Computed values

formula & symmetry & case & measured & theory & remark & result \\
\hline
Ti9VSi6 & P312 & neutral O interstitial, 32-atom cell & - & OFR2 & - & density of states within about 0.4 eV of the Fermi level 0.630 states/eV per atom \\
Cd₃Zn₅Te₈ & Cm & Cl_Te (site 6 of 8), 1 in 24 & - & r2SCAN+D4 & doubtful: it includes the strain energy of another functional's geometry & substitution energy 0.3 eV \\
BaPtAuBi₂ (0 1 0) & P2₁/m & 9.8 Å film & - & r²SCAN & - & work function 3.7 eV \\
Ba₅Al₅Sn & P6̄m2 & Ga_Al (4-fold site), 1 in 20 & - & HSE & - & density of states within about 0.4 eV of the Fermi level 0.285 states/eV per atom \\
La₂CuPd₅Al & Cm & - & - & r²SCAN & doubtful: the cell and its end members may not have kept one structure & energy of mixing from La2Pd6Al and La2Cu6Al in the P-3m1 structure 5.497 meV/atom \\
Hf₂NbC₃ & P3̄m1 & Nb_Hf⁰, 24-atom cell, from the pure elements & - & PET-OMAD-S (machine-learned potential) & - & formation energy 0.7 eV \\
Ca₂HgBr₆ & C2/m & Hgᵢ⁰, 27-atom cell & - & RS-DDH & - & computed gap between filled and empty levels 2.780 eV \\
Nb₄W₅ (1 0 0) & I4/mmm & 14.4 Å film & - & HSE & - & computed band gap 0.0 eV \\
AgCu₂PS₄ & Pmn2₁ & Cd_Ag, 1 in 4 & - & r²SCAN & - & substitution energy 0.6 eV \\
Ga₃InSe₂S₂ & Cm & - & - & r2SCAN+D3(BJ) & - & hole mass (harmonic mean over directions) 0.345 m_e \\
Mg2ZrTiN4 & P2/m & C substituting for N (next to 3 Mg, 1 Ti and 2 Zr), 1 in 16 & - & r²SCAN & - & substitution energy 4.0 eV \\
Mn₃B₄ & Immm & - & band gap 0 eV (metallic, no gap) & HISS & - & computed band gap 0.0 eV \\